Nb3 O15 Sb5 (Pnc2); r2SCAN+rVV10; ΔE$_f$: -2.1 eV/atom